First-principles data

non-crystalline In–Ga–Zn oxide with [In]:[Ga]:[Zn] = 1:4:1, Ga atom (bonded to 4 O; 3.25 Å from the defect) at an O vacancy holding one H (charge +1; as H on metal; the missing O was bonded to 1 In and 3 Ga; nearest metals Ga at 1.9 Å, Ga at 2.1 Å, Ga at 2.5 Å, In at 2.5 Å and Ga at 3.2 Å) by LAK on r2SCAN geometries (remark: such values missed their lab check; a learned potential made the glass) → quadrupole interaction constant C_Q of the ⁷¹Ga nucleus 26.1 MHz
amorphous InGaZnO4, Ga atom (bonded to 4 O; 3.91 Å from the defect) at an O vacancy with one H 2.2 Å away (charge -1; as H on metal; the missing O was bonded to 1 Ga and 2 Zn; the metals nearest to the vacant site are Zn at 1.6 Å, Ga at 1.7 Å, Zn at 1.7 Å, Zn at 2.7 Å and Zn at 3.3 Å) by LAK on r2SCAN geometries (remark: such values missed their lab check; a learned potential made the glass; it may ionize in a larger cell; metals trap two of the electrons, and in HSE06 such forms are almost never as stable as charge +1) → quadrupole interaction constant C_Q of the ⁷¹Ga nucleus -21.4 MHz